C<sub>3</sub>H<sub>6</sub>CrN<sub>2</sub>O<sub>6</sub> (space group P2<sub>1</sub>/m) by r2SCAN+rVV10 => first-shell ⟨d⟩ at the Cr site 1.560 Å
C1 Cr6 Se2 (space group C2/m) by GGA-PBEsol => first-shell ⟨d⟩ at the Cr site 2.141 Å